Calculated properties

crystal  symmetry  theory  remark  enthalpy of mixing ΔH$_{mix}$ from the R3 end members CaBi$_{2}$TiO$_{6}$ and CaSb$_{2}$TiO$_{6}$ [meV/atom]
BiCaO$_{6}$SbTi  #146  MS1  doubtful: the cell and its end members may not have kept one structure  30.78